Q: What does MACE-MPA-0 (machine-learned potential) give for the (100) surface of HfNZr₂ in Cmc2₁ (8.0 Å film)?
A: The surface formation energy is 1.97 J m⁻².

Q: What does r²SCAN give for the (10-11) surface of GeSb₂Te₄ (GST-124) in R-3m (7.3 Å film) (remark: doubtful: it includes the strain energy of another functional's geometry)?
A: The surface formation energy is 0.23 J m⁻².

Q: What does HSE06 give for the (10-11) surface of Sn3As2S6 in P-3 (4.4 Å film)?
A: The surface formation energy is 0.13 J m⁻².

Q: What does PBEsol give for the (11-20) surface of AlInSc₄ in P-6m2 (9.8 Å film)?
A: The surface formation energy is 1.32 J m⁻².

Task: estimate the r²SCAN result for the (100) surface of IrSeSn in P2₁/c (11.8 Å film).
Answer: surface formation energy 1.18 J m⁻²

Task: estimate the HSE06 result for the (10-10) surface of CoNi₂Ru in R-3m (5.9 Å film) (remark: doubtful: it includes the strain energy of another functional's geometry).
Answer: surface formation energy 1.72 J m⁻²

Q: What does HSE06 give for the (110) surface of Au3Ag2 in I4/mmm (8.1 Å film) (remark: doubtful: it includes the strain energy of another functional's geometry)?
A: The surface formation energy is 0.94 J m⁻².

Task: estimate the PBEsol result for the (001) surface of Sc2BiO in P4/nmm (8.3 Å film).
Answer: surface formation energy 0.59 J m⁻²

Task: estimate the r²SCAN result for the (100) surface of Au9Sn in C2/m (14.0 Å film).
Answer: surface formation energy 0.88 J m⁻²

Task: estimate the PET-MAD-S 1.6 (machine-learned potential) result for the (10-10) surface of GeTiZr in P-62m (12.2 Å film).
Answer: surface formation energy 2.15 J m⁻²

Task: estimate the EAM (force field) result for the (100) surface of AuCu₃ in I4/mmm (5.6 Å film).
Answer: surface formation energy 1.43 J m⁻²

Task: estimate the PBEsol result for the (010) surface of Au₅GaSc₆ in Cmmm (21.4 Å film).
Answer: surface formation energy 1.24 J m⁻²

Task: estimate the TM result for the (100) surface of BiCsMg in P4/nmm (7.5 Å film) (remark: doubtful: it includes the strain energy of another functional's geometry).
Answer: surface formation energy 0.41 J m⁻²

Task: estimate the LDA result for the (100) surface of GaIrSc in Pnma (9.5 Å film) (remark: doubtful: it includes the strain energy of another functional's geometry).
Answer: surface formation energy 1.90 J m⁻²

Q: What does r²SCAN+rVV10+SOC give for the (100) surface of In2GaAs2Sb in I-4m2 (6.4 Å film) (remark: doubtful: it includes the strain energy of another functional's geometry)?
A: The surface formation energy is 0.67 J m⁻².

Task: estimate the PBEsol result for the (010) surface of KCN (potassium cyanide) in Cc (8.7 Å film).
Answer: surface formation energy 0.19 J m⁻²